First-principles data

Crystal  Space group  System  Functional  Result
orthorhombic FeNiB  Ima2, No. 46  neutral boron-site vacancy, supercell size: 24 atoms  DFT-PBEsol  average nearest-neighbor outward relaxation at the defect site -0.010 angstrom; largest displacement of a host atom 0.054 angstrom
tetragonal WAlBi(100)  I4mm, No. 107  8.8 Å thick  WC  electronic DOS in a window of about ±0.2 eV centered on the Fermi energy 0.554 states/eV per atom
HfZrZn  -  (110)-oriented slab, film thickness ~9 Å  DFT-PBEsol  electronic DOS in a window of about ±0.2 eV centered on the Fermi energy 1.050 states/eV per atom
trigonal CdHgZn<sub>2</sub>S<sub>4</sub>  P3m1, No. 156  manganese replacing zinc (site 2 of 2), 1-in-8 replacement  r2SCAN+rVV10  computed largest gap near E<sub>F</sub> 1.111 eV; computed occupied-unoccupied gap 1.111 eV